Simulation summary

Formula, System, Method, Remark, Result
hydroxylated m-ZrO2(-111) surface (4.5 bridging OH/nm²), "reaction O-H* + HfCl4 → O-HfCl3* + HCl at a full inhibitor layer of (dimethylamino)trimethylsilane (bound by SiMe3(NMe2) + H* → SiC3H9* + C2H7N; 3.0 per nm²), 1.33 nm² cell, gas at 10 Pa", transition-state theory on HSE06-D3(BJ)//r2SCAN+rVV10, "not checked against measurements; from a constrained structure, not a true saddle; the top may be a constrained point on the way into the layer; with estimated vibrations", log10 of the rate constant of the reaction from the adsorbed state in s⁻¹ (250 °C) -2.3
"amorphous SiO2 with 4.1 OH per nm², carrying the product of O-H* + Mo(MeCp)(CO)2(NO) → O-Mo(CO)2(NO)* + MeCpH", "H2 adsorbed, 1.45 nm² cell", transition-state theory on ωB97M-V//r2SCAN+rVV10, not checked against measurements; one patch of a glass that a learned potential made; the slab has a lower form, Arrhenius activation energy of molecular desorption (250 °C) 0.23 eV; log10 of the rate constant of molecular desorption in s⁻¹ (150 °C) 12.1; log10 of the rate constant of molecular desorption in s⁻¹ (250 °C) 12.6; log10 of the rate constant of molecular desorption in s⁻¹ (350 °C) 13.0